HfO2(001) (monoclinic, hydroxylated, bridging OH at 7.6 nm⁻²), F atom (bonded to Xe) of intact adsorbed XeF2, surface coverage 0.95 nm⁻²
functional: r2SCAN on r2SCAN+rVV10 geometries
remark: at best metastable, as a reacted form is lower
ground-state Bader charge of F: -0.56 e

bare wurtzite ZnO(10-10), F atom (in FN; bonded to N) of reacted NF3 (split into FN (on O) and 2 × F (on Zn)), coverage 0.75 per nm²
functional: r2SCAN on r2SCAN+rVV10 geometries
remark: other products may be lower
ground-state Bader charge of F: -0.32 e

4H-SiC(0001):H (one H on every first-layer Si), F atom (in ClF, which has no bond to the surface; bonded to Cl) of reacted ClF3 (split into ClF (with no bond to the surface) and 2 × F (on Si)), surface coverage 1.02 nm⁻²
functional: r2SCAN on r2SCAN+rVV10 geometries
remark: other products may be lower
ground-state Bader charge of F: -0.43 e

Si(100)-(2×1) with two Cl atoms per dimer, one at each end, F atom (in F5Ta; bonded to Ta; F-Ta 1.83 Å) of reacted TaF5 (turned into ClF5Ta (with Cl from the slab, on Si)), surface coverage 0.85 nm⁻²
functional: r2SCAN on r2SCAN+rVV10 geometries
remark: other products may be lower
ground-state Bader charge of F: -0.59 e
final-state partial charge on F from Bader analysis, including the charge of the core hole: 0.08 e
gain in QTAIM electron population of the adsorbate due to the core hole (exaggerates the charge transfer): 0.23

clean β-Si3N4(0001) slab, F atom (in F3Si; bonded to Si; one of 2 alike) of reacted SiF4 (split into F3Si (on N and Si) and F (on Si)), surface coverage 0.67 nm⁻²
functional: r2SCAN on r2SCAN+rVV10 geometries
remark: the surface is metastable, as it has a lower form; other products may be lower
ground-state Bader charge of F: -0.82 e
final-state partial charge on F from Bader analysis, including the charge of the core hole: -0.01 e
gain in QTAIM electron population of the adsorbate due to the core hole (exaggerates the charge transfer): 0.18
initial-state F 1s CLS range over like atoms (max − min): 0.11 eV

bixbyite In2O3 exposing an adsorbate-free (111) plane, F atom (in F5Mo; bonded to Mo, and to In of the surface; F-Mo 1.93 Å, F-surface In 2.30 Å; one of 2 alike) of reacted MoF6 (split into F5MoO (with O from the slab, on In) and F (on In)), surface coverage 0.56 nm⁻²
functional: r2SCAN on r2SCAN+rVV10 geometries
remark: other products may be lower
ground-state Bader charge of F: -0.67 e

bare, unpassivated (110) InAs, F atom (in F5W; bonded to W; F-W 1.89 Å) of the adsorbed product of the step WF6 → WF5* + F*, surface coverage 0.64 nm⁻²
functional: r2SCAN on r2SCAN+rVV10 geometries
remark: the product may have lower forms
ground-state Bader charge of F: -0.59 e

TiN(111), with a full layer of NH in the places of the next N, F atom (in F4S, which has no bond to the surface; bonded to S; accepting an H bond from N; one of 2 alike) of reacted SF6 (split into F4S (with no bond to the surface) and 2 × F (on Ti)), coverage 1.08 per nm²
functional: r2SCAN on r2SCAN+rVV10 geometries
remark: an idealized termination; other products may be lower
ground-state Bader charge of F: -0.66 e
initial-state F 1s CLS range over like atoms (max − min): 0.84 eV

uncovered (111) face of platinum, F atom (bonded to Pt of the surface) of the adsorbed product of the step MoF6 → MoF5* + F*, surface coverage 0.94 nm⁻²
functional: r2SCAN on r2SCAN+rVV10 geometries
remark: the program warned about the relaxation's electronic state; the product may have lower forms
ground-state Bader charge of F: -0.55 e
final-state partial charge on F from Bader analysis, including the charge of the core hole: 0.01 e
gain in QTAIM electron population of the adsorbate due to the core hole (exaggerates the charge transfer): 0.54

hydroxylated α-Al2O3 (0001) facet with bridge-bonded OH at a surface concentration of 15.3/nm², F atom (in a molecule with no bond to the surface; bonded to Cl) of intact adsorbed ClF3, surface coverage 0.73 nm⁻²
functional: r2SCAN on r2SCAN+rVV10 geometries
remark: less sure, as electrons probably drifted into a level that the hole pulls down; a charge-transfer final state, so the main line may lie higher
final-state partial charge on F from Bader analysis, including the charge of the core hole: 0.10 e
gain in QTAIM electron population of the adsorbate due to the core hole (exaggerates the charge transfer): 0.59

bare GaAs(110), F atom (bonded to Ga of the surface) of reacted XeF2 (split into Xe (with no bond to the surface), F (on Ga) and F (on As)), coverage 0.74 per nm²
functional: r2SCAN on r2SCAN+rVV10 geometries
remark: other products may be lower
ground-state Bader charge of F: -0.74 e
final-state partial charge on F from Bader analysis, including the charge of the core hole: 0.00 e
gain in QTAIM electron population of the adsorbate due to the core hole (exaggerates the charge transfer): 0.23

uncovered (111) face of aluminum, F atom (in F3S, which has no bond to the surface; bonded to S; F-S 1.58 Å; one of 2 alike) of reacted SF6 (split into F3S (with no bond to the surface) and 3 × F (on Al)), surface coverage 0.91 nm⁻²
functional: r2SCAN on r2SCAN+rVV10 geometries
remark: other products may be lower
ground-state Bader charge of F: -0.67 e
initial-state F 1s CLS range over like atoms (max − min): 0.05 eV